Task: estimate the DFT-PBEsol result for HfZr2AlN4 [I-4m2] (remark: without LO-TO splitting).
Answer: highest optical phonon frequency at Γ 641 1/cm